1. InAlP2 (indium aluminum phosphide) in P3m1, +3% biaxial strain in the (0001) plane: PBEsol+D3(BJ) volume 23.6 Å³ per atom
2. intermetallic Ga7Sn3 in C2/m: DFT-HSE06 volume 21.5 Å³ per atom
3. AlGa5N6 in R3: GFN1-xTB (tight binding) volume 12.8 Å³ per atom
4. AgPN2 in I-42d, at 16 GPa: DFT-r2SCAN volume 10.3 Å³ per atom